First-principles data

HISS gives defect complex of an oxygen vacancy and an added nitrogen atom near the a-HfO2/a-InGaZn4O7 heterointerface (d_int = 0.9 Å (in a-InGaZn4O7, from interface #2)) (remark: one site in one model; a metastable level in HSE06; the glass itself may hold the carrier; includes a wider rearrangement of the stack; the same calculation in HSE06 missed its lab check) a +4/+3 trap level above the valence band edge of amorphous InGaZn4O7 of 3.13 eV, a +2/+1 trap level above the valence band edge of amorphous InGaZn4O7 of 2.94 eV and a +1/0 trap level above the valence band edge of amorphous InGaZn4O7 of 2.80 eV.
TASK predicts that O_i point defect near the interface of a-Al2O3 on a-InGaZn4O7 (z = 5.4 Å into a-Al2O3 (z = 0 at interface 2), nearest bonded atoms 1 O at q = +2 and 4 Al at q = -2) (remark: one site in one model; a metastable level in HSE06; the glass itself may hold the carrier; the defect moves or rebonds away from this site; the same calculation in HSE06 missed its lab check) has a +1/0 trap level above the valence band edge of amorphous InGaZn4O7 of 0.04 eV.